Simulation summary

* α-cristobalite SiO2(101) with 4.9 single silanols per nm², reaction O-As(NMe2)2* + H2O → O-As(NMe2)(OH)* + HNMe2 (co-reactant's ligand exchange; following O-H* + As(NMe2)3 → O-As(NMe2)2* + HNMe2; the grafted As is bonded to one O of the surface), 1.63 nm² cell: r²SCAN+rVV10 TS bond length of the new As-O bond 2.25 Å, TS bond length of the new H-O bond 1.10 Å, TS bond length of the new H-N bond 1.02 Å, interatomic O-H distance at the TS for the shorter of two bonds that break 1.36 Å, transition-state O-H bond length, longer of the two bonds broken 2.30 Å, saddle-point distance R(As···N) of the bond broken in the reaction 2.11 Å